First-principles data

At the r²SCAN level, the Y2MgFeC (110) surface in P4/mmm (MgFeC termination above 2 Y and, on the other side, 2 Y termination above MgFeC) shows an average surface formation energy of 1.33 J m⁻² and a directionally averaged mean tensile surface stress f of 0.8 N/m.
At the r²SCAN level, the MoNiP (11-21) surface in P-62m (NiP termination above Mo and, on the other side, 2 P termination above 2 Mo) shows an average surface formation energy of 1.86 J m⁻² and a directionally averaged mean tensile surface stress f of 2.7 N/m.
At the r²SCAN level, the Ti2Cu3 (101) surface in I4/mmm (a half layer of Cu termination above Cu and Cu and, on the other side, a half layer of Cu termination above Ti) shows an average surface formation energy of 2.18 J m⁻² and a directionally averaged mean tensile surface stress f of 2.1 N/m.
At the r²SCAN level, the PtSnTe (001) surface in Pca21 (Sn termination above Pt and, on the other side, Te termination above Pt) shows an average surface formation energy of 0.89 J m⁻² and a directionally averaged mean tensile surface stress f of -0.1 N/m.
According to r2SCAN+rVV10, the Sr(XeF2)3(PF6)2 (100) surface in C2/m (2 F (out of 3 F) termination above 2 Xe and F and, on the other side, 3 F termination above F, 2 Xe, F, 2 Xe, F (out of 3 F) and F) has an average surface formation energy of 0.29 J m⁻², an energy of occupied surface states above the valence band maximum of 0.30 eV and a directionally averaged mean tensile surface stress f of 0.1 N/m.
At the r²SCAN level, the CuMg(SeO4)2 (011) surface in P21/c (O termination above O) shows an average surface formation energy of 0.57 J m⁻², an offset of the empty surface band minimum below the bulk CBM of 0.51 eV and a directionally averaged mean tensile surface stress f of 0.8 N/m.
At the r²SCAN level, the Ta6VPt (110) surface in Pm-3 (VPt termination above 2 Ta and, on the other side, 2 Ta termination above 2 Ta and 2 Ta) shows an average surface formation energy of 2.94 J m⁻² and a directionally averaged mean tensile surface stress f of 2.1 N/m.
According to r2SCAN+rVV10, the AgIn3Sb2Te2 (101) surface in P-4m2 (Sb termination above In and Te and, on the other side, In termination above Sb and Ag) has an average surface formation energy of 0.59 J m⁻² and a directionally averaged mean tensile surface stress f of 0.3 N/m.
At the r²SCAN level, the Zr5Sn3P (10-11) surface in P63/mcm (ZrSn termination above ZrSn and Zr and, on the other side, Zr2P termination above ZrSn) shows an average surface formation energy of 1.62 J m⁻² and a directionally averaged mean tensile surface stress f of 1.4 N/m.
At the r²SCAN level, the Cu7Ge (111) surface in Fm-3m (Cu3Ge termination above 4 Cu and, on the other side, 4 Cu termination above Cu3Ge) shows an average surface formation energy of 1.30 J m⁻² and a directionally averaged mean tensile surface stress f of 2.5 N/m.
According to r²SCAN, the (01-12) surface of Zr3Ru4Sb in R-3m (ending in ZrSb over 2 Ru and, on the other side, ending in 2 Ru over 2 Zr) has an average surface formation energy of 2.11 J m⁻² and a directionally averaged mean tensile surface stress f of 2.6 N/m.
At the r2SCAN+rVV10 level, the (110) surface of Ag2Ga2Te3Se in C2 (ending in Se over Ga and, on the other side, ending in Ag over Te) shows an average surface formation energy of 0.44 J m⁻² and a directionally averaged mean tensile surface stress f of 0.0 N/m.
At the r²SCAN level, the Ba2CoRhGa6 (0001) surface in R-3m (Rh termination above Ba and, on the other side, Ba termination above 3 Ga) shows an average surface formation energy of 1.03 J m⁻² and a directionally averaged mean tensile surface stress f of 0.5 N/m.
At the r2SCAN+rVV10 level, the ZnMnAl4Se8 (110) surface in P-4 (ZnAlSe2 (out of ZnMnAl2Se4) termination above Al2Se4 and, on the other side, MnAlSe2 (out of ZnMnAl2Se4) termination above Al2Se4) shows an average surface formation energy of 0.75 J m⁻², an energy of occupied surface states above the valence band maximum of 0.49 eV, an offset of the empty surface band minimum below the bulk CBM of 0.29 eV and a directionally averaged mean tensile surface stress f of 0.3 N/m.
At the r2SCAN+rVV10 level, the Cu2In2Te3S (20-1) surface in C2 (Cu termination above S and, on the other side, Te termination above In, Te and In) shows an average surface formation energy of 0.53 J m⁻² and a directionally averaged mean tensile surface stress f of -0.1 N/m.
At the r²SCAN level, the Pd25Ge9 (10-11) surface in P-3 (3 Pd termination above Pd and, on the other side, Pd termination above Pd and Pd) shows an average surface formation energy of 1.45 J m⁻² and a directionally averaged mean tensile surface stress f of 1.9 N/m.